When Sn₃Bi₄GeO₁₄ (R3̄m, No. 166) is calculated with GGA-PBE, the average volume per atom is 14 Å³/atom.
We ran GGA-PBEsol on ZnMg₂CdO₄ (Amm2, No. 38) and found that its average volume per atom is 13 Å³/atom.
When K3Sb (P63/mmc) is calculated with r2SCAN+rVV10 (remark: doubtful: it includes the strain energy of another functional's geometry), the ΔEf is -0.5 eV/atom. In experiments on K3Sb (P63/mmc), the formation enthalpy is -45 kcal/mol (Na3Bi type, 298 K).
When Pb₁₂Ca₃Sr (Im3̄m, No. 229) is calculated with GGA-PBE (remark: doubtful), the near-Fermi-level density of states (DOS, window half-width ≈ 0.4 eV) is 0.468 states/eV per atom.